Calculated properties

| crystal | symmetry | functional | result |
|---|---|---|---|
| Cs₂RbPuF₆ | Fm3̄m | r2SCAN+U | field gradient Vzz (Cs) 0.21 ×10²¹ V/m²; field gradient's asymmetry (Cs) 0.00; quadrupole coupling size (Cs) 0.017 MHz; highest NQR line (Cs) 0.004 MHz; field gradient Vzz (Rb) -0.29 ×10²¹ V/m²; field gradient's asymmetry (Rb) 0.00 |
| Sr₂IrSn₈ | P4/mmm | r²SCAN | field gradient Vzz (Sr) 1.47 ×10²¹ V/m²; field gradient's asymmetry (Sr) 0.00; quadrupole coupling size (Sr) 10.8 MHz; highest NQR line (Sr) 1.80 MHz |
| GeTeSe | C2/m | r2SCAN+rVV10 | field gradient Vzz (Ge) 1.15 ×10²¹ V/m²; field gradient's asymmetry (Ge) 0.64; quadrupole coupling size (Ge) 5.46 MHz; highest NQR line (Ge) 0.879 MHz; field gradient Vzz (Te) -53.6 ×10²¹ V/m²; field gradient's asymmetry (Te) 0.36 |
| Hg3Se2Cl2 | I213 | r2SCAN+rVV10 | field gradient Vzz (Se) -6.81 ×10²¹ V/m²; field gradient's asymmetry (Se) 0.00; field gradient Vzz (Cl) -3.90 ×10²¹ V/m²; field gradient's asymmetry (Cl) 0.00; quadrupole coupling size (Cl) 7.71 MHz; highest NQR line (Cl) 3.86 MHz |
| Sr₆Au₂N₃Cl | P3̄m1 | r²SCAN | field gradient Vzz (Cl) 1.73 ×10²¹ V/m²; field gradient's asymmetry (Cl) 0.00; quadrupole coupling size (Cl) 3.42 MHz; highest NQR line (Cl) 1.71 MHz |
| RhNb3S6 | P-1 | r²SCAN | field gradient Vzz (Rh) -2.82 ×10²¹ V/m²; field gradient's asymmetry (Rh) 0.82 |
| C₁₀H₁₃NO₄ | P1̄ | r2SCAN+rVV10 | field gradient Vzz (N) -6.96 ×10²¹ V/m²; field gradient's asymmetry (N) 0.36; quadrupole coupling size (N) 3.44 MHz; highest NQR line (N) 2.89 MHz |
| Ir₂PdZn₈ | Cmmm | r²SCAN | field gradient Vzz (Pd) -5.15 ×10²¹ V/m²; field gradient's asymmetry (Pd) 0.18; quadrupole coupling size (Pd) 82.2 MHz; highest NQR line (Pd) 24.5 MHz |
| Hf₃PtAl₃Si₂ | P6̄2m | r²SCAN | field gradient Vzz (Hf) -3.82 ×10²¹ V/m²; field gradient's asymmetry (Hf) 0.35; quadrupole coupling size (Hf) 311 MHz; highest NQR line (Hf) 65.8 MHz; field gradient Vzz (Al) -1.44 ×10²¹ V/m²; field gradient's asymmetry (Al) 0.25 |
| Au6ZnSb | C2/m | r²SCAN | field gradient Vzz (Zn) -7.04 ×10²¹ V/m²; field gradient's asymmetry (Zn) 0.21; quadrupole coupling size (Zn) 20.8 MHz; highest NQR line (Zn) 6.18 MHz; field gradient Vzz (Sb) -6.41 ×10²¹ V/m²; field gradient's asymmetry (Sb) 0.35 |
| Na₃Ac₂PuSe₆ | C2/m | r2SCAN+rVV10 | field gradient Vzz (Ac) 9.51 ×10²¹ V/m²; field gradient's asymmetry (Ac) 0.09 |
| SrFe2O4 | P21/m | r2SCAN+U | field gradient Vzz (Sr) -3.77 ×10²¹ V/m²; field gradient's asymmetry (Sr) 0.47; quadrupole coupling size (Sr) 27.8 MHz; highest NQR line (Sr) 4.55 MHz |
| Nb₄FeSi | P4/mcc | r²SCAN | field gradient Vzz (Si) 3.68 ×10²¹ V/m²; field gradient's asymmetry (Si) 0.00 |
| ZrTe2 | R-3m | r2SCAN+rVV10 | field gradient Vzz (Zr) -4.32 ×10²¹ V/m²; field gradient's asymmetry (Zr) 0.00; quadrupole coupling size (Zr) 18.4 MHz; highest NQR line (Zr) 5.51 MHz; field gradient Vzz (Te) -4.21 ×10²¹ V/m²; field gradient's asymmetry (Te) 0.00 |
| C30H40S2 | P-1 | r2SCAN+rVV10 | field gradient Vzz (S) 17.2 ×10²¹ V/m²; field gradient's asymmetry (S) 0.74; quadrupole coupling size (S) 28.8 MHz; highest NQR line (S) 15.7 MHz |
| RbAgHg₂Br₆ | C2/c | r2SCAN+rVV10 | field gradient Vzz (Rb) -3.38 ×10²¹ V/m²; field gradient's asymmetry (Rb) 0.13; quadrupole coupling size (Rb) 10.9 MHz; highest NQR line (Rb) 5.48 MHz; field gradient Vzz (Ag) -8.77 ×10²¹ V/m²; field gradient's asymmetry (Ag) 0.10 |
| Nb₆FeIn | Pm3̄ | r²SCAN | field gradient Vzz (Nb) 12.6 ×10²¹ V/m²; field gradient's asymmetry (Nb) 0.48; quadrupole coupling size (Nb) 97.3 MHz; highest NQR line (Nb) 15.9 MHz; field gradient Vzz (Fe) 0.00 ×10²¹ V/m²; field gradient Vzz (In) 0.00 ×10²¹ V/m² |
| EuHfGe₂O₇ | C2 | r²SCAN | field gradient Vzz (Eu) 24.2 ×10²¹ V/m²; field gradient's asymmetry (Eu) 0.91; quadrupole coupling size (Eu) 528 MHz; highest NQR line (Eu) 142 MHz; field gradient Vzz (Hf) -16.1 ×10²¹ V/m²; field gradient's asymmetry (Hf) 0.20 |
| Ta₇Fe₃B₈ | P6/mmm | r²SCAN | field gradient Vzz (Fe) 0.84 ×10²¹ V/m²; field gradient's asymmetry (Fe) 0.66 |
| CoRh3Zn2 | P4/mmm | r²SCAN | field gradient Vzz (Co) -0.15 ×10²¹ V/m²; field gradient's asymmetry (Co) 0.00; quadrupole coupling size (Co) 1.56 MHz; highest NQR line (Co) 0.334 MHz; field gradient Vzz (Zn) -0.25 ×10²¹ V/m²; field gradient's asymmetry (Zn) 0.00 |
| Y₂CoPtSi₄ | Amm2 | r²SCAN | field gradient Vzz (Co) 1.09 ×10²¹ V/m²; field gradient's asymmetry (Co) 0.86; quadrupole coupling size (Co) 11.1 MHz; highest NQR line (Co) 2.19 MHz |
| YMg₉Zn₂ | I4₁/amd | r²SCAN | field gradient Vzz (Y) -1.32 ×10²¹ V/m²; field gradient's asymmetry (Y) 0.00; field gradient Vzz (Zn) 2.44 ×10²¹ V/m²; field gradient's asymmetry (Zn) 0.78; quadrupole coupling size (Zn) 7.21 MHz; highest NQR line (Zn) 1.98 MHz |
| Zn2AlSb(OH)12 | P-3 | r2SCAN+rVV10 | field gradient Vzz (Zn) 2.93 ×10²¹ V/m²; field gradient's asymmetry (Zn) 0.00; quadrupole coupling size (Zn) 8.64 MHz; highest NQR line (Zn) 2.59 MHz; field gradient Vzz (Al) 0.35 ×10²¹ V/m²; field gradient's asymmetry (Al) 0.00 |
| Ca3Pd4Al4 | Immm | r²SCAN | field gradient Vzz (Al) 1.12 ×10²¹ V/m²; field gradient's asymmetry (Al) 0.65; quadrupole coupling size (Al) 3.98 MHz; highest NQR line (Al) 1.12 MHz |
| Hf₄C₃S | R3̄m | r²SCAN | field gradient Vzz (S) 3.47 ×10²¹ V/m²; field gradient's asymmetry (S) 0.00; quadrupole coupling size (S) 5.83 MHz; highest NQR line (S) 2.91 MHz |
| Rh₂AuAl₃ | P4/mmm | r²SCAN | field gradient Vzz (Rh) 1.74 ×10²¹ V/m²; field gradient's asymmetry (Rh) 0.00 |
| Tl₂MnF₄ | I4/mmm | r2SCAN+U | field gradient Vzz (Tl) -3.30 ×10²¹ V/m²; field gradient's asymmetry (Tl) 0.00; field gradient Vzz (Mn) -0.94 ×10²¹ V/m²; field gradient's asymmetry (Mn) 0.00; quadrupole coupling size (Mn) 7.52 MHz; highest NQR line (Mn) 2.26 MHz |
| LiAcW₂O₈ | P1̄ | r²SCAN | field gradient Vzz (Li) -0.22 ×10²¹ V/m²; field gradient's asymmetry (Li) 0.76; quadrupole coupling size (Li) 0.216 MHz; highest NQR line (Li) 0.118 MHz; field gradient Vzz (Ac) 18.9 ×10²¹ V/m²; field gradient's asymmetry (Ac) 0.53 |
| Eu₂Pb | Pnma | r²SCAN | field gradient Vzz (Pb) 8.61 ×10²¹ V/m²; field gradient's asymmetry (Pb) 0.27 |
| Ca₂Pd₄AlGe₃ | P4̄m2 | r²SCAN | field gradient Vzz (Ca) 0.83 ×10²¹ V/m²; field gradient's asymmetry (Ca) 0.82; quadrupole coupling size (Ca) 0.822 MHz; highest NQR line (Ca) 0.163 MHz; field gradient Vzz (Al) -1.49 ×10²¹ V/m²; field gradient's asymmetry (Al) 0.00 |
| LaMg₂Al₁₀ | Fmmm | r²SCAN | field gradient Vzz (La) 1.29 ×10²¹ V/m²; field gradient's asymmetry (La) 0.05; quadrupole coupling size (La) 6.41 MHz; highest NQR line (La) 1.37 MHz; field gradient Vzz (Mg) -0.30 ×10²¹ V/m²; field gradient's asymmetry (Mg) 0.57 |
| KDP-type NH₆AsO₄ | - | r²SCAN | field gradient Vzz (N) 0.027 ×10²¹ V/m²; field gradient's asymmetry (N) 0.00; quadrupole coupling size (N) 0.013 MHz; highest NQR line (N) 0.010 MHz; field gradient Vzz (As) 0.99 ×10²¹ V/m²; field gradient's asymmetry (As) 0.00 |